DFT results

formula	space group	system	method	remark	result
Cl elimination from adsorbed SiCl2 to adsorbed SiCl on Si-terminated Mo3Si(110) already carrying 4.4 Cl/nm²	-	1.35 nm² cell	harmonic transition-state theory on rev-vdW-DF2	this method missed its lab check on clean surfaces' barriers	log₁₀ of the forward rate constant k_f (s⁻¹) at 200 °C 7.9; log₁₀ of the forward rate constant k_f (s⁻¹) at 300 °C 8.8; log₁₀ of the forward rate constant k_f (s⁻¹) at 400 °C 9.4; log10(k_rev/s⁻¹) at 300 °C, per site at unit coverages 7.7
bixbyite indium sesquioxide	Ia-3, #206	N on the O site neighboring Ti on the In site (NO–TiIn), charge +1, spin 1/2, on the In site with 6 O at a mean 2.19 Å, about C1 symmetry, nucleus: In with 5 O at 2.14 to 2.22 Å and 1 N at 2.21 Å, 2.21 Å from the atom with the most spin	PBEsol on HSE06 geometries	this charge is never the stable one	e²Qq/h of ¹¹⁵In 114 MHz; net spin within the atom's Voronoi cell -0.005 electrons
MoHCp(CO)3 adsorbed on Mo(110) precovered with 9.1 CO per nm²	-	1.75 nm² cell	optB88-vdW//rev-vdW-DF2	the same calculation in rev-vdW-DF2 missed its lab check on clean surfaces	adsorption energy, with more negative values meaning stronger binding -3.98 eV
interstitial carbon near the interface between amorphous HfO2 and the underlying amorphous In3GaZn2O8	-	0.9 Å into the amorphous In3GaZn2O8 from interface 2, bonded to 3 O at charge +4, bonded to 1 In + 2 O at charge +2	HSE06	one site in one model; includes a wider rearrangement of the stack; not converged with the cell's size; its depth differs with its charge; this method missed its lab check	effective correlation energy U_eff at charge state +3 -2.51 eV
initially clean Si(100)-p(2×2) (asymmetric dimers) with 0.8 HBr/nm² added	-	recoil ejection of H from the surface, kick along the outward normal to the H atom, which has 1 H-Si bond to the surface and lies 0.63 Å below the highest atom, 1.18 nm² cell at 0 K	r²SCAN	on a coarse k-mesh that may miss the band edges	calculated initial band gap of the slab (before the kick) 0.63 eV
2H-WS2	P63/mmc	C on S's site next to Mo on W's site, 2H polytype, at the measured lattice, charge 0, Cs symmetry, local vibrational mode: the 2nd highest of 5	r²SCAN	-	kinetic energy distribution (KED) fraction for the C atom in the defect 0.93; fraction of the mode's kinetic energy on a W atom 2.02 Å from the defect's C atom 0.03; vibration angle of the defect's C atom with respect to the c-axis 35 degrees
zincblende cadmium(II) telluride	-	As on the Te site neighboring Cl on the Te site (AsTe–ClTe), charge 0, atom: As with 4 Cd at 2.54 to 2.60 Å, part of the defect	r²SCAN	-	As Bader charge q (ground state) -0.68 e
P dopant at the coincident-lattice interphase boundary between Rh(111) and body-centred cubic Ta(110)	-	substituting on the most open Rh site, one solute atom per 0.75 nm², matched at 6:5 surface cells, rotated by 19.5°, Ta strained by -0.4% and -2.4%	r²SCAN	not checked against measurements; an idealized interface, with no sites tried inside the Ta	segregation energy from substitutional solution in bulk rhodium (negative when the solute is bound) -0.53 eV